[ωB97X-D3(BJ)] gaseous V(OH)(OEt)3⁻, triplet, anion of: triethoxo(hydroxo)vanadium: net atomic charge of vanadium in the Hirshfeld scheme = 0.43 e, charge on the hydroxy group from Hirshfeld population analysis = -0.31 e, Hirshfeld charge per ethoxo ligand = -0.38 e, Hirshfeld ρs(V) = 1.79, sum of Hirshfeld spin populations on O and H of the hydroxo ligand = 0.05, Hirshfeld spin population on each ethoxo ligand = 0.05
[ωB97X-D3(BJ)] gaseous VCl3(NEt2)⁻, triplet, anion of: trichloro(diethylamido)vanadium: net atomic charge of vanadium in the Hirshfeld scheme = 0.26 e, partial charge per Cl atom (Hirshfeld) = -0.34 e, Hirshfeld fragment charge q(NEt2) = -0.24 e, Hirshfeld ρs(V) = 1.83, Hirshfeld atomic spin population of each Cl = 0.05, Hirshfeld spin population on the NEt2 ligand = 0.02